First-principles data

Compound, Symmetry, Functional, Result
Ca2Pd4Ga3Al, P-4m2, r²SCAN, width of hyperbolic range 0.00 eV; mean interband ε2 from 800 to 2500 nm 45
C42H30N2O2, P-1, r²SCAN+rVV10, nearest neighbours (H–O) 0.98 Å; nearest neighbours (C–H) 1.08 Å; nearest neighbours (C–C) 1.21 Å; nearest neighbours (N–N) 1.26 Å; nearest neighbours (C–O) 1.43 Å
Sr2MnS2F2, P-4m2, r²SCAN, elastic constant (C11) 122 GPa; elastic constant (C12) 26.8 GPa; elastic constant (C13) 43.6 GPa; elastic constant (C33) 87.7 GPa; elastic constant (C44) 40.0 GPa; elastic constant (C66) 25.2 GPa
Rb4AcU3Te8, R-3m, r²SCAN+rVV10, magnetisation 0.16 T
Sc4RuPt3, P4/mmm, r²SCAN, resistivity times mean free path along worst axis 12.0 ×10⁻¹⁶ Ω m²
Sr6Sb2PSe, P21/c, r²SCAN+rVV10, volume 36.1 Å³ per atom
BiRuO4, P21/c, r²SCAN, largest spin moment within a sphere 1.26 μB; best other order less best altermagnet -8.8 meV per magnetic atom
C12H10O2S2, P21/c, r²SCAN+rVV10, calculated band gap 3.06 eV
CrAu5, Cmmm, r²SCAN, mean Bader charge (Cr) 1.03 e; mean Bader charge (Au) -0.21 e
UAu2, P6/mmm, r²SCAN, plasma frequency 2.80 eV; rms Fermi velocity 4.04 ×10⁵ m/s; resistivity times mean free path 30.7 ×10⁻¹⁶ Ω m²; lowest plasma frequency 2.39 eV; highest plasma frequency 3.47 eV; resistivity times mean free path along best axis 20.4 ×10⁻¹⁶ Ω m²
Ta5Ga2Ge, I4/mcm, r²SCAN, permittivity at 633 nm (ε1) 6.7; permittivity at 633 nm (ε2) 23
Ti5PtZn2, I4/mmm, r²SCAN, nearest neighbours (Ti–Pt) 2.74 Å; nearest neighbours (Ti–Ti) 2.74 Å; nearest neighbours (Zn–Zn) 2.74 Å